Simulation summary

| compound | space group | case | functional | remark | result |
|---|---|---|---|---|---|
| MgAuZn₂(100) | I4̄m2, no. 119 | 10.1-Å-thick slab | r²SCAN | - | calculated band gap 0.00 eV |
| PdAg₄Zn₅(101) | P4/mmm, no. 123 | 12.1-Å-thick slab | r²SCAN+SOC | - | calculated band gap 0.00 eV |
| ordered CuHg₂AlTe₀.₅Se₃.₅ | Pm, no. 6 | - | r²SCAN | - | calculated band gap 0.20 eV |
| 2H-tantalum(IV) sulfide | - | point defect Zr(Ta), 1 out of 8 | LDA | doubtful: the cells may differ in a second way, such as a distortion that only some of them made, so their differences needn't come from the stated change | density of states within about 0.4 eV of the Fermi level 0.609 states/eV per atom |
| NbRu₃Ni₂Al₄ | Amm2, no. 38 | - | SevenNet-0 (machine-learned potential) | - | bulk modulus 198 GPa |
| In₂GaAs₃(110) | C222₁, no. 20 | 5.7-Å-thick slab | HSE06 | - | ionization energy 4.70 eV |
| TiVGe | I4/mmm | - | HSE06 | doubtful: it includes the strain energy of another functional's geometry | formation energy -0.68 eV per atom |
| ZrNi2Cu | I4/mmm | (100) surface, 5.7 Å film | r²SCAN+rVV10 | - | density of states within about 0.2 eV of the Fermi level 0.920 states/eV per atom |
| V₁₅Al | Pm3̄m, no. 221 | point defect v(V)⁰ (site 3 of 4), Al-rich case, periodic cell with 32 atoms | PET-OMAD-S (machine-learned potential) | - | formation energy 2.49 eV |
| Mg2GaAl2InO8 | Cm | - | HSE06 | - | calculated band gap 4.33 eV |
| sodium hexafluorogallate (Na₃GaF₆) | R3̄, no. 148 | point defect Zn(Ga), 1 out of 4 | DD-RSH-CAM | - | net spin moment of the cell 1 μB |
| Sr₂Cu₄GeAs₃ | P4̄m2, no. 115 | point defect V(Cu)⁰ (site 3 of 3), 30-atom cell, chemical potentials of the pure elements | r²SCAN+SOC | doubtful: it includes the strain energy of another functional's geometry | formation energy 0.52 eV |